| Compound | Case | Method | Remark | Zn 1s binding energy shift in the initial-state approximation, relative to the Zn mean in the pristine film [eV] | Initial-state zinc 1s core-electron binding energy minus that of the same atom without the defect [eV] |
|---|---|---|---|---|---|
| Ga-Zn-O in the amorphous phase (Ga:Zn at. ratio 1:5) | Zn atom (bonded to 4 O; to 5 O without the defect; 2.85 Å from the defect) at an O vacancy (charge +2; the missing O was bonded to 4 Zn; nearest metals Zn at 2.0 Å, Zn at 2.2 Å, Zn at 2.6 Å, Zn at 2.9 Å and Zn at 3.3 Å) | DFT-r2SCAN | not checked against measurements; a learned potential made the glass; without the cell's charged background, about 0.2 eV higher per unit of positive charge; with the core hole its sign may differ | 0.36 | 0.40 |
| Ga-Zn-O in the amorphous phase (Ga:Zn at. ratio 1:2) | Zn atom (with a share of the trapped electrons; neighbours O at 1.99, 1.99 and 2.02 Å; nearest metal Zn at 2.43 Å; 1.76 Å from the defect) at an O vacancy holding one H (charge -1; as H on metal; the missing O was bonded to 4 Zn; nearest metals Zn at 1.8 Å, Zn at 1.8 Å, Zn at 2.0 Å, Zn at 2.2 Å and Ga at 3.1 Å) | DFT-r2SCAN | not checked against measurements; a learned potential made the glass; it may ionize in a larger cell; metals trap two of the electrons, and in HSE06 such forms are almost never as stable as charge +1; without the cell's charged background, about 0.2 eV higher per unit of positive charge; with the core hole its sign may differ | 0.25 | 0.39 |
| amorphous In-Ga-Zn oxide (In:Ga:Zn = 1:3:6) | Zn atom (bonded to 4 O; 2.62 Å from the defect) at interstitial H (charge -1; as a hydroxyl; nearest metals Zn at 2.5 Å, Zn at 2.6 Å, In at 2.7 Å, In at 2.8 Å and In at 3.1 Å) | DFT-r2SCAN | not checked against measurements; a learned potential made the glass; metals trap two of the electrons, and in HSE06 such forms are almost never as stable as charge +1; without the cell's charged background, about 0.2 eV higher per unit of positive charge; with the core hole its sign may differ | -0.16 | 0.16 |
| In-Zn-O in the amorphous phase (In:Zn at. ratio 1:1) | Zn atom (bonded to 3 O; to 4 O without the defect; 2.53 Å from the defect) at interstitial H (charge -1; as a hydroxyl; nearest metals Zn at 2.5 Å, In at 2.6 Å, In at 2.8 Å, Zn at 2.8 Å and In at 3.5 Å) | DFT-r2SCAN | not checked against measurements; a learned potential made the glass; it may ionize in a larger cell; metals trap two of the electrons, and in HSE06 such forms are almost never as stable as charge +1; includes a lasting rearrangement of the glass; without the cell's charged background, about 0.2 eV higher per unit of positive charge; with the core hole its sign may differ | 0.69 | 0.98 |
| In-Zn-O in the amorphous phase (In:Zn at. ratio 1:5) | Zn atom (bonded to 5 O; 3.92 Å from the defect) at an O vacancy holding two H (charge 0; as two H on metals; the missing O was bonded to 4 Zn; nearest metals Zn at 1.9 Å, Zn at 1.9 Å, Zn at 2.3 Å, Zn at 2.4 Å and Zn at 3.1 Å) | DFT-r2SCAN | not checked against measurements; a learned potential made the glass; with the core hole its sign may differ | -0.54 | 0.04 |
| In-Zn-O in the amorphous phase (In:Zn at. ratio 1:2) | Zn atom (bonded to 4 O; 2.38 Å from the defect) at interstitial H (charge -1; as a hydroxyl; nearest metals Zn at 2.4 Å, Zn at 2.5 Å, In at 2.9 Å, Zn at 3.0 Å and In at 3.1 Å) | DFT-r2SCAN | not checked against measurements; a learned potential made the glass; it may ionize in a larger cell; metals trap two of the electrons, and in HSE06 such forms are almost never as stable as charge +1; includes a lasting rearrangement of the glass; without the cell's charged background, about 0.2 eV higher per unit of positive charge; with the core hole its sign may differ | -0.18 | -0.22 |
| a-In–Ga–Zn–O with cation ratio In:Ga:Zn = 2:1:3 | Zn atom (bonded to 4 O; 2.92 Å from the defect) at an O vacancy holding one H (charge +1; as H on metal; the missing O was bonded to 2 In, 1 Ga and 1 Zn; nearest metals Ga at 1.7 Å, In at 2.2 Å, In at 2.5 Å, Zn at 2.5 Å and Ga at 3.2 Å) | DFT-r2SCAN | not checked against measurements; a learned potential made the glass; without the cell's charged background, about 0.2 eV higher per unit of positive charge; with the core hole its sign may differ | 0.35 | 0.05 |
| In-Zn-O in the amorphous phase (In:Zn at. ratio 2:1) | Zn atom (bonded to 5 O and 1 H; to 5 O without the defect; 2.25 Å from the defect) at interstitial H (charge -1; as H on metal; nearest metals Zn at 1.6 Å, Zn at 2.2 Å, Zn at 2.7 Å, In at 2.8 Å and Zn at 3.0 Å) | DFT-r2SCAN | not checked against measurements; a learned potential made the glass; usually not the lowest form at this charge; includes a lasting rearrangement of the glass; without the cell's charged background, about 0.2 eV higher per unit of positive charge; with the core hole its sign may differ | -0.15 | 0.06 |
| amorphous In-Ga-Zn oxide (In:Ga:Zn = 1:3:2) | Zn atom (bonded to 4 O; 3.74 Å from the defect) at interstitial H (charge -1; as a hydroxyl; nearest metals Ga at 2.4 Å, Zn at 2.5 Å, In at 2.6 Å, Zn at 2.8 Å and Zn at 2.8 Å) | DFT-r2SCAN | not checked against measurements; a learned potential made the glass; metals trap two of the electrons, and in HSE06 such forms are almost never as stable as charge +1; without the cell's charged background, about 0.2 eV higher per unit of positive charge; with the core hole its sign may differ | 0.30 | 0.47 |
| amorphous In-Zn oxide (In:Zn = 1:3) | Zn atom (bonded to 4 O; 3.52 Å from the defect) (the lower in shift of 2 such) at interstitial H (charge -1; as a hydroxyl; nearest metals Zn at 2.2 Å, Zn at 2.4 Å, Zn at 2.5 Å, Zn at 2.5 Å and Zn at 2.6 Å) | DFT-r2SCAN | not checked against measurements; a learned potential made the glass; it may ionize in a larger cell; metals trap two of the electrons, and in HSE06 such forms are almost never as stable as charge +1; without the cell's charged background, about 0.2 eV higher per unit of positive charge; with the core hole its sign may differ | 0.12 | 0.19 |
| a-In–Ga–Zn–O with cation ratio In:Ga:Zn = 1:1:4 | Zn atom (bonded to 5 O; to 4 O without the defect; 3.89 Å from the defect) at interstitial H (charge -1; as a hydroxyl; nearest metals Zn at 2.5 Å, Zn at 2.5 Å, Zn at 2.5 Å, Zn at 2.8 Å and Ga at 3.2 Å) | DFT-r2SCAN | not checked against measurements; a learned potential made the glass; it may ionize in a larger cell; metals trap two of the electrons, and in HSE06 such forms are almost never as stable as charge +1; without the cell's charged background, about 0.2 eV higher per unit of positive charge; with the core hole its sign may differ | 0.23 | -0.29 |
| amorphous In-Ga-Zn oxide (In:Ga:Zn = 1:2:1) | Zn atom (bonded to 4 O; 2.53 Å from the defect) at interstitial H (charge -1; as a hydroxyl; nearest metals Zn at 2.5 Å, Zn at 2.5 Å, Ga at 2.6 Å, Ga at 2.6 Å and Ga at 2.9 Å) | DFT-r2SCAN | not checked against measurements; a learned potential made the glass; metals trap two of the electrons, and in HSE06 such forms are almost never as stable as charge +1; includes a lasting rearrangement of the glass; without the cell's charged background, about 0.2 eV higher per unit of positive charge; with the core hole its sign may differ | -0.18 | -0.31 |
| a-In–Ga–Zn–O with cation ratio In:Ga:Zn = 1:1:2 | Zn atom (bonded to 4 O; 2.83 Å from the defect) at an O vacancy with one H 2.1 Å away (charge -1; as H on metal; the missing O was bonded to 1 Ga and 3 Zn; the metals nearest to the vacant site are Ga at 1.5 Å, Zn at 1.7 Å, Zn at 1.8 Å, Zn at 2.0 Å and Zn at 3.3 Å) | DFT-r2SCAN | not checked against measurements; a learned potential made the glass; it may ionize in a larger cell; metals trap two of the electrons, and in HSE06 such forms are almost never as stable as charge +1; without the cell's charged background, about 0.2 eV higher per unit of positive charge; with the core hole its sign may differ | -0.18 | -0.06 |
| a-In–Ga–Zn–O with cation ratio In:Ga:Zn = 2:3:1 | Zn atom (bonded to 5 O; 3.63 Å from the defect) at interstitial H (charge +1; as a hydroxyl; nearest metals Ga at 2.6 Å, Zn at 2.6 Å, In at 2.7 Å, In at 2.7 Å and In at 2.7 Å) | DFT-r2SCAN | not checked against measurements; a learned potential made the glass; the structure isn't a minimum in HSE06; includes a lasting rearrangement of the glass; without the cell's charged background, about 0.2 eV higher per unit of positive charge; with the core hole its sign may differ | -0.09 | 0.21 |
| Ga-Zn-O in the amorphous phase (Ga:Zn at. ratio 1:1) | Zn atom (neighbours O at 1.88, 1.89 and 1.90 Å; nearest metal Zn at 2.80 Å; 2.51 Å from the defect) at an O vacancy (charge +2; the missing O was bonded to 2 Ga and 1 Zn; nearest metals Zn at 2.5 Å, Ga at 2.9 Å, Ga at 2.9 Å, Zn at 2.9 Å and Ga at 3.1 Å) | DFT-r2SCAN | not checked against measurements; a learned potential made the glass; includes a lasting rearrangement of the glass; without the cell's charged background, about 0.2 eV higher per unit of positive charge; with the core hole its sign may differ | 1.12 | 0.94 |
| low-density amorphous InGaZnO4 (5.24 g/cm³) | Zn atom (bonded to 3 O; 2.48 Å from the defect) at interstitial H (charge +1; as a hydroxyl; nearest metals Zn at 2.5 Å, Zn at 2.6 Å, Ga at 3.3 Å, Zn at 3.4 Å and In at 3.4 Å) | DFT-r2SCAN | not checked against measurements; a learned potential made the glass; includes a lasting rearrangement of the glass; without the cell's charged background, about 0.2 eV higher per unit of positive charge; with the core hole its sign may differ | 0.04 | -0.16 |